First-principles data

| Crystal | Space group | Case | Theory | Remark | Result |
|---|---|---|---|---|---|
| MgAg₈In₂ | C2/m, No. 12 | - | SevenNet-0 (machine-learned potential) | - | enthalpy of formation -0.09 eV per atom |
| Hf2TiCrN4 | I-4m2 | (100) surface, 10.9 Å film | WC | - | vacuum work function 2.67 eV |
| In₃GaP₃As | Amm2, No. 38 | neutral Ga-on-As antisite (Ga_As), supercell of 32 atoms | PBEsol | doubtful: the moment doesn't fit the electron count, so bands are partly filled on this k-mesh | total spin magnetic moment of the cell 0.555 Bohr magnetons; maximum local spin moment 0.062 Bohr magnetons |
| Zr2PbC | P63/mmc | (11-20) surface, 8.4 Å film | vdW-DF3-opt1 | - | average DOS within approximately ±0.2 eV of the Fermi level 0.535 states/eV per atom |
| Cs₂SnHgBr₆ | R3̄, No. 148 | (101̄0) facet, 9.2 Å thin film | PBEsol | doubtful: the cells may differ in a second way, such as a distortion that only some of them made, so their differences needn't come from the stated change | γ_surf 0.09 J/m² |
| VCr₈ | I4/mmm, No. 139 | (100) facet, 17.0 Å thin film | PBEsol | doubtful: a missing or small moment may come from starting with too little spin, or none | γ_surf 4.11 J/m² |
| La₂NiSn₄ | Amm2, No. 38 | - | r2SCAN | - | average DOS within approximately ±0.2 eV of the Fermi level 0.436 states/eV per atom |
| Sn₄SbAs₂ | I4̄2m, No. 121 | (101) facet, 10.5 Å thin film | r²SCAN+D3(BJ) | - | average DOS within approximately ±0.2 eV of the Fermi level 0.486 states/eV per atom |
| Zn₂InSb₂ | P3̄m1, No. 164 | (112̄0) facet, 4.3 Å thin film | HSEsol+SOC | - | theoretical band-gap energy 0.00 eV |
| LaZrNbN₃ | P2₁/m, No. 11 | (010) facet, 9.9 Å thin film | HSE06 | - | theoretical band-gap energy 0.00 eV |
| Cu₄Al | I4/m, No. 87 | (110) facet, 12.2 Å thin film | HSE06 | - | theoretical band-gap energy 0.00 eV |
| ScCo₂C | P6₂22, No. 180 | neutral C vacancy (V_C), 36-atom supercell, referenced to the pure elements | r2SCAN | doubtful | defect formation enthalpy ΔHf 0.77 eV |
| PtN₂ | Pa3̄, No. 205 | Nb on the Pt site (Nb_Pt), substituted fraction x = 1/8 | r²SCAN-L | - | total spin magnetic moment of the cell 1 Bohr magnetons; maximum local spin moment 0.710 Bohr magnetons |
| SiGe | Cm, No. 8 | Mn on the Si site (Mn_Si) (next to 3 Ge and 1 Si), substituted fraction x = 1/18 | AM05 | doubtful: it includes the strain energy of another functional's geometry | energy of substitution 2.39 eV |
| VPd₅ | Cmmm, No. 65 | (010) facet, 22.8 Å thin film | r²SCAN+rVV10 | - | vacuum work function 4.83 eV |
| FeRhPdZn | F4̄3m, No. 216 | (110) facet, 6.3 Å thin film | HSE06 | - | theoretical band-gap energy 0.00 eV |